Simulation summary

## SnHgF6 (P4/mmm, tetragonal)
PBE+D3(BJ) results
formation energy: -1.90 eV/atom

## rocksalt TiN (Fm-3m, cubic)
rSCAN results
remark: doubtful: it includes the strain energy of another functional's geometry
formation energy: -1.98 eV/atom
experiment: formation enthalpy -337.86 kJ/mol (298 K)